Computed values

AlCrF6 (R-3) by r2SCAN+U → mass per unit volume 3.58 g/cm3, E_compound − E_competing phases 6 meV per atom